First-principles data

crystal  space group  case  method  remark  result
trigonal Ca3S2Te  P-3m1, #164  (0001) plane strained biaxially by -2.25%, remaining dimensions unchanged  DFT-HSE06  -  theoretical E_gap 1.80 eV
Mg2Pb5S4Se3  R3m  -  PET-OMat-S (machine-learned potential)  -  cell volume per atom 25.6 Å³ per atom
AlB5Sb5As  Pm  -  DFT-HSE06  -  theoretical E_gap 1.18 eV
Cd4BiTeSBr  I-4m2  on the lattice of Ca4BiTeSBr  r²SCAN+SOC  -  density of electronic states g(E) within roughly 0.2 eV on either side of the Fermi level 0.330 states/eV per atom
orthorhombic TaNbAsP  Pmm2, #25  (001) plane strained biaxially by -3%, remaining dimensions unchanged  SCAN  -  density of electronic states g(E) within roughly 0.2 eV on either side of the Fermi level 0.108 states/eV per atom
A15 V3Ir  Pm-3n, #223  (111)-plane biaxial strain: +3.6%  DFT-r2SCAN  without LO-TO splitting  highest phonon wavenumber at q = 0 (without LO–TO splitting) 318 cm⁻¹
cubic TiRu3  Pm-3m, #221  -  RPA@PBEsol  doubtful: it includes the strain energy of another functional's geometry  E_f -0.18 eV per atom
tetragonal InGaAsP  P-4m2, #115  +0.75% [001] uniaxial strain  GFN1-xTB (tight binding)  -  cell volume per atom 24.6 Å³ per atom
Al2SSe2  Imm2  -  DFT-PBEsol  -  static dielectric constant ε0 8.8
Sc6WO12  R-3  +5.4% shear strain between [1-100] and [0001]  DFT-HSE06  -  minimum optical phonon frequency ω_min at the Γ point (imaginary modes negative) 124.6 cm⁻¹
trigonal Ti3MoCu2  P-3m1, #164  -  DFT-r2SCAN  -  phonon-limited basal-plane resistivity at room temperature 43.32 uOhm cm; 300 K lattice-scattering resistivity along c 44.61 uOhm cm; electron-phonon coupling strength λ 0.525; electron mean free path at room temperature 2.548 nm
triclinic Mg3Hf4Zr2  P-1, #2  at a pressure of 2 GPa  HISS  -  cell volume per atom 22.6 Å³ per atom
monoclinic lutetium disilicate  C2/m, #12  at a pressure of 4 GPa  DFT-r2SCAN  -  maximum first-shell bond length around oxygen 1.625 Å; ΔV/V0 -2.445 %
tetragonal TiRuPtAl  P4mm, #99  -  PET-OMAD-S (machine-learned potential)  -  C44 92.25 GPa; isotropic Poisson ratio (VRH) 0.309; polycrystalline longitudinal sound velocity 5.441 km s⁻¹; polycrystalline transverse sound velocity 2.862 km s⁻¹; Debye temperature from elastic constants 393.5 K
hexagonal Zr3CuPtNiAl3  P-6, #174  -  DFT-PBEsol  -  E_f -0.73 eV per atom
hexagonal LuNiGa  P-6m2, #187  at the lattice parameters of LaNiGa  optB86b-vdW  -  net magnetization 0.00 Bohr magnetons per atom
monoclinic TiSiTa2C4  P2/m, #10  at the lattice parameters of TiAlTa2C4  r²SCAN+D3(BJ)+SOC  -  density of electronic states g(E) within roughly 0.2 eV on either side of the Fermi level 0.315 states/eV per atom
monoclinic Ti2PtS4Se2  C2/m, #12  -  r²SCAN+D3(BJ)  -  mean bond length between the Ti site and its 6 nearest neighbours 2.450 Å
rhombohedral InGa2AlP4  R3m, #160  -  PET-MAD-S 1.6 (machine-learned potential)  -  cell volume per atom 21.6 Å³ per atom
monoclinic InGa3SbAs3  Pm, #6  -  DFT-r2SCAN  -  unit-cell edge length a 6.858 Å; b-axis length 4.149 Å; lattice parameter c 7.196 Å; ρ 5.437 g cm⁻³; mean NN distance 2.496 Å; conventional-cell β 90.04 °
triclinic Pt2In  P-1, #2  -  HSEsol  -  cell volume per atom 16.2 Å³ per atom
monoclinic PoTe3Se8  C2, #5  -  DFT-r2SCAN  -  hole effective mass mh* harmonically averaged over directions 0.251 m0
tetragonal VTl2F4  I4/mmm, #139  -  DFT-r2SCAN  without LO-TO splitting  highest phonon wavenumber at q = 0 (without LO–TO splitting) 462 cm⁻¹
cubic LiTiRhGe  F-43m, #216  -  DFT-HSE06  -  E_f -0.88 eV per atom
tetragonal Fr2ZnF5  P4/mmm, #123  -  DFT-HSE06  -  minimum optical phonon frequency ω_min at the Γ point (imaginary modes negative) 39.72 cm⁻¹
trigonal KPtO6I  P312, #149  (11-20) plane strained biaxially by +1.5%, remaining dimensions unchanged  DFT-HSE06  -  theoretical direct band gap 3.771 eV
monoclinic Mg2Cd2S3Se  Cm, #8  -  optB88-vdW  -  theoretical E_gap 1.85 eV
Na4H4TeS3  P1  -  DFT-r2SCAN  -  E_f -0.58 eV per atom
CsRb2ScP2O8  P-3m1  -  DFT-r2SCAN  doubtful  hole effective mass mh* harmonically averaged over directions 2.798 m0
rhombohedral Al2In3P4Sb  R3m, #160  -  DFT-r2SCAN  without LO-TO splitting  highest phonon wavenumber at q = 0 (without LO–TO splitting) 433 cm⁻¹
monoclinic YSc3Al4Pb4  Cm, #8  -  DFT-HSE06  -  density of electronic states g(E) within roughly 0.4 eV on either side of the Fermi level 0.357 states/eV per atom
cubic Ti4C3N  Pm-3m, #221  -  HISS  -  minimum optical phonon frequency ω_min at the Γ point (imaginary modes negative) 311.3 cm⁻¹